isolated neutral H–W atom pair, lowest electronic state found, spin-unrestricted
functional: scalar-relativistic ωB97M-V
remark: unlike r2SCAN's
net number of unpaired spins (0.5 Å apart): 3
net number of unpaired spins (0.6 Å apart): 3
net number of unpaired spins (0.7 Å apart): 3
net number of unpaired spins (0.8 Å apart): 3
net number of unpaired spins (0.9 Å apart): 3
net number of unpaired spins (1 Å apart): 3

isolated neutral Zn–Xe atom pair, lowest electronic state found, spin-unrestricted
functional: scalar-relativistic MP2
remark: unlike r2SCAN's
net number of unpaired spins (0.6 Å apart): 2
net number of unpaired spins (0.7 Å apart): 0.00

isolated neutral Ti–Rb atom pair, lowest electronic state found, spin-unrestricted
functional: scalar-relativistic r²SCAN
net number of unpaired spins (2.2 Å apart): 3
net number of unpaired spins (2.4 Å apart): 3
net number of unpaired spins (2.6 Å apart): 3
net number of unpaired spins (2.8 Å apart): 3

isolated neutral Si–Ar atom pair, lowest electronic state found, spin-unrestricted
functional: scalar-relativistic r²SCAN
net number of unpaired spins (1.5 Å apart): 2
net number of unpaired spins (1.6 Å apart): 2
net number of unpaired spins (1.8 Å apart): 2
net number of unpaired spins (2 Å apart): 2
net number of unpaired spins (2.2 Å apart): 2
net number of unpaired spins (2.4 Å apart): 2

an isolated pair of neutral Mg and La atoms, lowest electronic state found, spin-unrestricted
functional: scalar-relativistic CCSD(T)
remark: unlike r2SCAN's
net number of unpaired spins (0.7 Å apart): 3
net number of unpaired spins (1.1 Å apart): 3
net number of unpaired spins (1.2 Å apart): 3
net number of unpaired spins (1.5 Å apart): 1
net number of unpaired spins (1.6 Å apart): 1

isolated neutral He–Cs atom pair, lowest electronic state found, spin-unrestricted
functional: scalar-relativistic r²SCAN
net number of unpaired spins (1.6 Å apart): 1
net number of unpaired spins (1.8 Å apart): 1
net number of unpaired spins (2 Å apart): 1
net number of unpaired spins (2.2 Å apart): 1
net number of unpaired spins (2.4 Å apart): 1
net number of unpaired spins (2.6 Å apart): 1

isolated neutral He–Na atom pair, lowest electronic state found, spin-unrestricted
functional: scalar-relativistic r²SCAN
net number of unpaired spins (0.05 Å apart): 1
net number of unpaired spins (0.07 Å apart): 1
net number of unpaired spins (0.1 Å apart): 1
net number of unpaired spins (0.125 Å apart): 1
net number of unpaired spins (0.15 Å apart): 1
net number of unpaired spins (0.2 Å apart): 1

isolated neutral Se–Ag atom pair, lowest electronic state found, spin-unrestricted
functional: scalar-relativistic PBE0
remark: unlike r2SCAN's
net number of unpaired spins (0.35 Å apart): 3

isolated neutral Be–Pt atom pair, lowest electronic state found, spin-unrestricted
functional: scalar-relativistic PBE0
remark: unlike r2SCAN's
net number of unpaired spins (0.25 Å apart): 0.00

isolated neutral P–Ti atom pair, lowest electronic state found, spin-unrestricted
functional: scalar-relativistic r²SCAN
remark: spin-contaminated, so the true ground state's may differ
net number of unpaired spins (0.6 Å apart): 1
net number of unpaired spins (0.8 Å apart): 1
net number of unpaired spins (1.2 Å apart): 1

isolated neutral P–La atom pair, lowest electronic state found, spin-unrestricted
functional: scalar-relativistic r²SCAN
net number of unpaired spins (0.25 Å apart): 4
net number of unpaired spins (0.35 Å apart): 0.00
net number of unpaired spins (0.4 Å apart): 0.00
net number of unpaired spins (0.45 Å apart): 0.00
net number of unpaired spins (0.5 Å apart): 2
net number of unpaired spins (0.6 Å apart): 2

isolated neutral Ga–Ga atom pair, lowest electronic state found, spin-unrestricted
functional: scalar-relativistic Hartree-Fock
remark: unlike r2SCAN's
net number of unpaired spins (0.5 Å apart): 2
net number of unpaired spins (0.8 Å apart): 2

isolated neutral S–Tc atom pair, lowest electronic state found, spin-unrestricted
functional: scalar-relativistic r²SCAN
net number of unpaired spins (2 Å apart): 5

isolated neutral Rh–Hf atom pair, lowest electronic state found, spin-unrestricted
functional: scalar-relativistic r²SCAN
net number of unpaired spins (0.35 Å apart): 1
net number of unpaired spins (0.4 Å apart): 1
net number of unpaired spins (0.45 Å apart): 3
net number of unpaired spins (0.5 Å apart): 3
net number of unpaired spins (0.6 Å apart): 3
net number of unpaired spins (0.7 Å apart): 3

an isolated pair of neutral Ca and Mn atoms, lowest electronic state found, spin-unrestricted
functional: scalar-relativistic Hartree-Fock
remark: unlike r2SCAN's
net number of unpaired spins (2.8 Å apart): 7

an isolated pair of neutral V and Ba atoms, lowest electronic state found, spin-unrestricted
functional: scalar-relativistic MP2
remark: unlike r2SCAN's
net number of unpaired spins (1.8 Å apart): 1

an isolated pair of neutral Na and Bi atoms, lowest electronic state found, spin-unrestricted
functional: scalar-relativistic LDA
remark: unlike r2SCAN's
net number of unpaired spins (1.6 Å apart): 0.00

an isolated pair of neutral P and Xe atoms, lowest electronic state found, spin-unrestricted
functional: scalar-relativistic r²SCAN
net number of unpaired spins (2 Å apart): 1
net number of unpaired spins (2.2 Å apart): 1
net number of unpaired spins (2.4 Å apart): 1
net number of unpaired spins (2.6 Å apart): 3
net number of unpaired spins (2.8 Å apart): 3
net number of unpaired spins (3 Å apart): 3

isolated neutral F–Mo atom pair, lowest electronic state found, spin-unrestricted
functional: scalar-relativistic r²SCAN
net number of unpaired spins (0.5 Å apart): 1
net number of unpaired spins (0.6 Å apart): 1
net number of unpaired spins (0.7 Å apart): 1
net number of unpaired spins (0.8 Å apart): 1
net number of unpaired spins (0.9 Å apart): 1
net number of unpaired spins (1 Å apart): 1

isolated neutral Be–Hg atom pair, lowest electronic state found, spin-unrestricted
functional: scalar-relativistic LDA
remark: unlike r2SCAN's
net number of unpaired spins (1.2 Å apart): 0.00
net number of unpaired spins (1.3 Å apart): 0.00
net number of unpaired spins (1.4 Å apart): 0.00
net number of unpaired spins (1.5 Å apart): 0.00

isolated neutral Fe–Rb atom pair, lowest electronic state found, spin-unrestricted
functional: scalar-relativistic r²SCAN
net number of unpaired spins (1.2 Å apart): 1
net number of unpaired spins (1.3 Å apart): 1
net number of unpaired spins (1.4 Å apart): 1
net number of unpaired spins (1.5 Å apart): 1
net number of unpaired spins (1.6 Å apart): 1
net number of unpaired spins (1.8 Å apart): 3

isolated neutral Be–Cr atom pair, lowest electronic state found, spin-unrestricted
functional: scalar-relativistic LDA
remark: unlike r2SCAN's
net number of unpaired spins (1.3 Å apart): 2

isolated neutral Au–Hg atom pair, lowest electronic state found, spin-unrestricted
functional: scalar-relativistic r²SCAN
remark: spin-contaminated, so the true ground state's may differ
net number of unpaired spins (0.45 Å apart): 1
net number of unpaired spins (1.2 Å apart): 1

an isolated pair of neutral Cd and Ir atoms, lowest electronic state found, spin-unrestricted
functional: scalar-relativistic LDA
remark: unlike r2SCAN's
net number of unpaired spins (0.45 Å apart): 3
net number of unpaired spins (2.2 Å apart): 1

isolated neutral N–Sb atom pair, lowest electronic state found, spin-unrestricted
functional: scalar-relativistic r²SCAN
net number of unpaired spins (1 Å apart): 2
net number of unpaired spins (1.1 Å apart): 0.00
net number of unpaired spins (1.2 Å apart): 0.00
net number of unpaired spins (1.3 Å apart): 0.00
net number of unpaired spins (1.4 Å apart): 0.00
net number of unpaired spins (1.5 Å apart): 0.00

isolated neutral Br–Tc atom pair, lowest electronic state found, spin-unrestricted
functional: scalar-relativistic CCSD(T)
remark: unlike r2SCAN's
net number of unpaired spins (1.5 Å apart): 0.00

isolated neutral Lu–Os atom pair, lowest electronic state found, spin-unrestricted
functional: scalar-relativistic ωB97M-V
remark: unlike r2SCAN's
net number of unpaired spins (0.45 Å apart): 3
net number of unpaired spins (0.5 Å apart): 3

isolated neutral Zn–Ta atom pair, lowest electronic state found, spin-unrestricted
functional: scalar-relativistic r²SCAN
net number of unpaired spins (2.4 Å apart): 5
net number of unpaired spins (2.6 Å apart): 5

isolated neutral Fe–Sb atom pair, lowest electronic state found, spin-unrestricted
functional: scalar-relativistic ωB97M-V
remark: unlike r2SCAN's
net number of unpaired spins (0.6 Å apart): 1
net number of unpaired spins (1 Å apart): 1
net number of unpaired spins (1.2 Å apart): 3
net number of unpaired spins (1.8 Å apart): 1
net number of unpaired spins (2 Å apart): 3
net number of unpaired spins (2.2 Å apart): 1

isolated neutral Se–Au atom pair, lowest electronic state found, spin-unrestricted
functional: scalar-relativistic r²SCAN
remark: spin-contaminated, so the true ground state's may differ
net number of unpaired spins (0.35 Å apart): 1

isolated neutral Cl–Se atom pair, lowest electronic state found, spin-unrestricted
functional: scalar-relativistic r²SCAN
net number of unpaired spins (0.5 Å apart): 5
net number of unpaired spins (0.6 Å apart): 3
net number of unpaired spins (0.7 Å apart): 3
net number of unpaired spins (0.8 Å apart): 3
net number of unpaired spins (0.9 Å apart): 1
net number of unpaired spins (1 Å apart): 1

isolated neutral N–Mg atom pair, lowest electronic state found, spin-unrestricted
functional: scalar-relativistic ωB97M-V
remark: unlike r2SCAN's
net number of unpaired spins (1.8 Å apart): 3